1. tetragonal AlW4Ta5 [P4/mmm, #123], (110) face, film thickness 6.9 Å: PBEsol E_surf 2.96 J/m^2
2. Ba2ZnSn [P21/m], Sb substituting for Sn, 1 in 8: r²SCAN+SOC (remark: doubtful: it includes the strain energy of another functional's geometry) energy of substitution -0.90 eV